Computed values

| Crystal | Space group | System | Method | Remark | Energy of substitution [eV] |
|---|---|---|---|---|---|
| zirconium silicide (Zr2Si) | I4/mcm | Ti incorporated on the Zr sublattice, substitution level 1/16 | mBEEF | doubtful: it includes the strain energy of another functional's geometry | 0.4 |
| Si4C | I41/amd | P substituting for Si (next to 2 C), 1 in 40 | HSE | - | 0.7 |